First-principles data

| compound | space group | system | functional | result | observed |
|---|---|---|---|---|---|
| AuScCl4 | C2/m | - | PBE+D3(BJ) | calculated smallest direct gap 1.120 eV | - |
| AlYIn2O6 | #156 | 9 GPa | DFT (PBEsol) | volume 11 Å³/atom | - |
| PbCl2 | P42/mnm | - | HSE06@PBE | calculated band gap 3.9 eV | PbCl2 (orthorhombic, Pnma): band gap 4.88 eV (298 K) |
| LiScTa | P63/mmc | - | PET-OMat-S (machine-learned potential) | elastic constant C44 23.28 GPa | - |